{"formula": "ZnNiF6", "sg": "R-3", "xc": "HSEsol", "calculated band gap [eV]": 3.91}